Simulation summary

1. β-magnesium hydride [Pa3̄]: r²SCAN magnetic moment per atom 0.00 μB per atom
2. monoclinic PtSiS [P2₁/c]: r²SCAN magnetic moment per atom 0.00 μB per atom
3. trigonal Li₂SnTe₂ [P3̄m1]: r²SCAN+rVV10 magnetic moment per atom 0.00 μB per atom
4. rhombohedral Sr₃CuZnSb₃ [R3]: GGA-PBE magnetic moment per atom 0.00 μB per atom
5. rhombohedral TiSnO₃ [R3̄]: HSE magnetic moment per atom 0.00 μB per atom
6. monoclinic CaGeP₂S₆ [P2₁]: r²SCAN+rVV10 magnetic moment per atom 0.00 μB per atom
7. Mg2PdSb [F-43m]: r²SCAN magnetic moment per atom 0.00 μB per atom
8. tetragonal YBi₂O₄Br [P4/mmm]: rev-vdW-DF2 magnetic moment per atom 0.00 μB per atom
9. tetragonal LiRuP [P4/nmm]: r²SCAN magnetic moment per atom 0.00 μB per atom
10. hexagonal Ca₂SbO₃(OH)₃ [P6₃cm]: r²SCAN magnetic moment per atom 0.00 μB per atom
11. tetragonal potassium dichloroargentate [P4/mmm]: r²SCAN+rVV10 magnetic moment per atom 0.00 μB per atom
12. BaHSBr [Cm]: r²SCAN+rVV10 magnetic moment per atom 0.00 μB per atom
13. orthorhombic PdAu₂ [Cmcm]: r²SCAN magnetic moment per atom 0.00 μB per atom
14. orthorhombic KCuThSe₃ [Cmcm]: r²SCAN magnetic moment per atom 0.00 μB per atom
15. trigonal cesium hafnium iodide [P3̄m1]: r²SCAN magnetic moment per atom 0.00 μB per atom
16. orthorhombic lead aluminate [Ama2]: r²SCAN magnetic moment per atom 0.00 μB per atom